DFT results

cubic In2O3, O_i-Ti_In associate, charge 0, spin 1/2, on the In site with 6 O at a mean 2.19 Å, about C1 symmetry, nucleus: In with 6 O at 2.12 to 2.20 Å, 3.76 Å from the atom with the most spin / PBEsol on HSE06 geometries (remark: this charge is never the stable one) / quadrupole coupling eQVzz/h of ¹¹⁵In: 119 MHz / net spin on the atom (in its Voronoi cell): 0.001 electrons